{"compound": "InGaZnO4 in the amorphous phase", "system": "O atom (bonded to 1 In, 1 Ga and 1 Zn; 3.83 Å from the defect) at an O vacancy (charge +2; the missing O was bonded to 2 Ga and 1 Zn; nearest metals Ga at 2.3 Å, Zn at 2.4 Å, Ga at 2.4 Å, Ga at 3.1 Å and In at 3.5 Å)", "method": "r²SCAN", "remark": "such values missed their lab check; a learned potential made the glass", "oxygen-17 quadrupolar coupling C_Q [MHz]": 5.26, "electric field gradient asymmetry parameter": 0.76}